Computed values

[DFT-r2SCAN] Ti at the Σ7 (321)[-111] symmetric tilt grain boundary in fcc Cu, substituting on the most open Cu site, one solute atom per 0.96 nm² (remark: this method missed its lab check): segregation energy from a substitutional site in bulk Cu (negative if bound) = -0.58 eV
[DFT-r2SCAN] Ag segregant at the Ti-terminated Cu(111)/TiN(111) coincidence interface, 0.66 nm² of interface per solute atom, surface cell ratio 4:3, relative rotation 30°, residual TiN strain -2.4% / -2.4% (remark: not checked against measurements; an idealized interface, with no sites tried inside the TiN): segregation energy from a substitutional site in bulk Cu (negative if bound) (most stable site) = -0.03 eV
[DFT-PBEsol] Sn at the coincidence interface of Cu(111) with C-terminated 3C-SiC(-1-1-1), one solute atom per 0.72 nm², matched at 13:9 surface cells, rotated by 13.9°, SiC strained by -1.4% and -1.4% (remark: not checked against measurements; an idealized interface, with no sites tried inside the SiC): segregation energy from a substitutional site in bulk Cu (negative if bound) (most stable site) = -0.24 eV
[DFT-r2SCAN] Ni at the Cu/TaN coincidence phase boundary, (111) plane of Cu against the Ta-terminated (0001) plane of WC-type TaN, substituting at the Cu site of greatest compression, areal density one solute per 0.66 nm², 4:3 cell matching, rotation angle 30°, TaN in-plane strains of -0.6% and -0.6% (remark: not checked against measurements; an idealized interface, with no sites tried inside the TaN): segregation energy from a substitutional site in bulk Cu (negative if bound) = 0.00 eV